At the r2SCAN ΔSCF level, a pair made of the Na interstitial and Mg substituting for Si in alpha-quartz SiO2 in P3_221 (charge -1, atom: Na with 7 O at 2.14 to 2.74 Å and 1 Mg at 2.63 Å, part of the defect) (remark: such values missed their lab check, which had only other elements) shows a core-level Na 1s binding-energy shift (relative to interstitial Na at charge +1) of -2.55 eV, an initial-state part of the Na 1s shift (relative to interstitial Na at charge +1) of -2.40 eV and a final-state (screening) part of the Na 1s shift (relative to interstitial Na at charge +1) of -0.15 eV.